DFT results

compound, space group, case, functional, remark, result, lab value
Sr3Ga2O6, No. 148, -, HSE06, -, calculated least direct gap 4.46 eV; calculated band gap with spin-orbit coupling 4.44 eV, -
Sc3InO6, No. 148, -, "a learned potential, on slabs that it relaxed and DFT didn't", -, "mean surface energy of the equilibrium shape, from slabs that a learned potential relaxed and DFT didn't 1.55 J/m²; share of the equilibrium shape on its main form of face, from slabs that a learned potential relaxed and DFT didn't 35 %; flatness of the equilibrium shape, from slabs that a learned potential relaxed and DFT didn't 1.06; elongation of the equilibrium shape, from slabs that a learned potential relaxed and DFT didn't 1; sphericity of the equilibrium shape, from slabs that a learned potential relaxed and DFT didn't 0.925", -
CuAu-type In0.5Ga0.5As, -, -, a search for surface states (r2SCAN+rVV10), may differ on a face or cut of like energy, calculated reach of empty surface states into the gap 0.00 eV; calculated reach of filled surface states into the gap 0.01 eV; calculated part of the gap that surface states fill 0.01 eV, -
KSr2Si4O10F, P-1, -, r²SCAN, -, formation energy -3.2 eV/atom, -
RaIn2P2(11-20) slab, No. 194, -, r²SCAN, -, surface energy 0.7 J/m2, -
Cu2GaAlSe2S2, C2, -, r²SCAN, -, "density-of-states mass of the electrons 0.18 mₑ; density-of-states mass of the holes 1.18 mₑ; electrons' least distance to the next band, among the states near their edge 0.89 eV; electron mass in the lightest direction 0.18 mₑ; electron mass in the heaviest direction 0.20 mₑ; distance from the electrons' edge to the other spin's 0.00 eV", -
C6ON4(10-1) slab, No. 14, -, r2SCAN+rVV10, -, surface energy 0.2 J/m2, -
Y3Ni19B10O, No. 8, spin-unpolarized, r²SCAN, -, formation energy -0.5 eV/atom, -
CrB-type ZrSi, -, dilute limit of Bi doping, r²SCAN, -, heat of solution of Bi 1.89 eV; heat of solution of Bi at saturation 2.15 eV; change of volume by one atom of Bi 14.2 Å³, -
K3V3O8, No. 164, -, r2SCAN+U+rVV10, -, formation energy -2.4 eV/atom, -
PrAu2In, Fm-3m, (110) surface, r²SCAN, -, surface energy 0.9 J/m2, -
Bi3Ga5O12, No. 230, gallium self-interstitial (Ga_i), "the study of a defect (r2SCAN, against HSE06's band edges)", -, "defect's formation energy in mid-gap, under the growth that favours it 4.17 eV; interstitial's formation energy in mid-gap, from its element 2.08 eV", -
Na2Pb3S4(0001) slab, No. 166, -, r2SCAN+rVV10, -, surface energy 0.3 J/m2, -
Ag4CdSi2S7, Cc, -, HSE06, -, net magnetic moment 0.0 μB/atom, -
LaScSi, No. 139, -, r²SCAN, -, density 4.57 g/cm³; energy above competing phases -27 meV/atom; cohesive energy 4.91 eV/atom; states at Fermi level 0.55 per eV per atom, -
InSb3Se6, P21/m, -, HSE06+D3, -, formation energy -0.4 eV/atom, -
Cu3AsSeS3, No. 8, -, r²SCAN, -, density 4.84 g/cm³; energy above competing phases 33 meV/atom; cohesive energy 3.50 eV/atom, -
ordered Sn0.75Si0.25(111) slab, No. 115, -, r2SCAN+rVV10, -, surface energy 0.9 J/m2, -
Zr4BN2, No. 65, -, r²SCAN, -, calculated band gap 0.0 eV, -
tetragonal BaTiO3, -, -, r²SCAN, -, formation energy -3.4 eV/atom, formation enthalpy = -1659.8 kJ/mol (298 K)
WC-type NbN, -, dilute limit of H doping, PBEsol, -, heat of solution of H on N's site 2.44 eV; heat of solution of H on N's site at saturation 2.68 eV; change of volume by one atom of H on N's site 0.5 Å³, -
Dy3Co2In2, No. 65, -, r²SCAN, 4f moments left out, net magnetic moment 0.0 μB/atom, -
LiPrP(001) slab, No. 129, -, RPBE, -, adsorption energy of O by RPBE -2.36 eV, -
YScAl(11-23) slab, No. 194, -, r²SCAN, -, surface energy 1.3 J/m2, -